Simulation summary

| Compound | Symmetry | Method | Result |
|---|---|---|---|
| BaSrZnP2 | Cmc21 | r²SCAN | NLO coefficient d_powder 7.48 pm/V; largest nonlinear optical coefficient d with fundamental and second harmonic polarised in the same direction 13.1 pm/V; Miller's rule coefficient Δ 0.016 pm/V |
| LaScO2S | P4mm | r²SCAN | NLO coefficient d_powder 9.27 pm/V; largest nonlinear optical coefficient d with fundamental and second harmonic polarised in the same direction 18.8 pm/V; Miller's rule coefficient Δ 0.188 pm/V |
| ZnO (zinc oxide) | R3m | r²SCAN | NLO coefficient d_powder 12.4 pm/V; largest nonlinear optical coefficient d with fundamental and second harmonic polarised in the same direction 23.8 pm/V; Miller's rule coefficient Δ 0.310 pm/V |
| HfSnGe2O7 | C2 | r²SCAN | NLO coefficient d_powder 2.50 pm/V; largest nonlinear optical coefficient d with fundamental and second harmonic polarised in the same direction 5.30 pm/V; Miller's rule coefficient Δ 0.081 pm/V |
| Ca2ZnSi2O7 | P-421m | r²SCAN | NLO coefficient d_powder 0.05 pm/V; largest nonlinear optical coefficient d with fundamental and second harmonic polarised in the same direction 0.07 pm/V; Miller's rule coefficient Δ 0.008 pm/V |
| Li2In2GeS6 | Cc | r²SCAN | NLO coefficient d_powder 4.29 pm/V; largest nonlinear optical coefficient d with fundamental and second harmonic polarised in the same direction 7.73 pm/V; Miller's rule coefficient Δ 0.079 pm/V |
| AlPO4 | I-4 | r²SCAN | NLO coefficient d_powder 0.35 pm/V; largest nonlinear optical coefficient d with fundamental and second harmonic polarised in the same direction 0.48 pm/V; Miller's rule coefficient Δ 0.270 pm/V |
| Cu4TiS4 | I-42m | r²SCAN | NLO coefficient d_powder 91.6 pm/V; largest nonlinear optical coefficient d with fundamental and second harmonic polarised in the same direction 125 pm/V; Miller's rule coefficient Δ 0.170 pm/V |
| Ba5OSe4 | I4 | r²SCAN | NLO coefficient d_powder 3.00 pm/V; largest nonlinear optical coefficient d with fundamental and second harmonic polarised in the same direction 7.29 pm/V; Miller's rule coefficient Δ 0.059 pm/V |
| LiGaRh4O8 | F-43m | r²SCAN | NLO coefficient d_powder 4.39 pm/V; largest nonlinear optical coefficient d with fundamental and second harmonic polarised in the same direction 6.00 pm/V; refractive index n 2.561; Miller's rule coefficient Δ 0.026 pm/V |
| Rb2BeF4 (rubidium tetrafluoroberyllate) | Pnma | r²SCAN | NLO coefficient d_powder 0.00 pm/V; largest nonlinear optical coefficient d with fundamental and second harmonic polarised in the same direction 0.00 pm/V |
| Ag3Ga2AlSe6 | I-4 | r²SCAN | NLO coefficient d_powder 28.0 pm/V; largest nonlinear optical coefficient d with fundamental and second harmonic polarised in the same direction 38.3 pm/V; Miller's rule coefficient Δ 0.122 pm/V |
| W3MoTe2Se6 | P-6m2 | r²SCAN | NLO coefficient d_powder 2.65 pm/V; largest nonlinear optical coefficient d with fundamental and second harmonic polarised in the same direction 3.83 pm/V; Miller's rule coefficient Δ 0.002 pm/V |
| Sr4Zn3F14 | P-62m | r²SCAN | NLO coefficient d_powder 0.03 pm/V; largest nonlinear optical coefficient d with fundamental and second harmonic polarised in the same direction 0.05 pm/V; Miller's rule coefficient Δ 0.014 pm/V |
| GaNbO4 (gallium niobate) | Pnc2 | r²SCAN | NLO coefficient d_powder 1.67 pm/V; largest nonlinear optical coefficient d with fundamental and second harmonic polarised in the same direction 3.52 pm/V; Miller's rule coefficient Δ 0.025 pm/V |
| Ag2Al2TeS3 | C2 | r²SCAN | NLO coefficient d_powder 9.71 pm/V; largest nonlinear optical coefficient d with fundamental and second harmonic polarised in the same direction 17.3 pm/V; Miller's rule coefficient Δ 0.083 pm/V |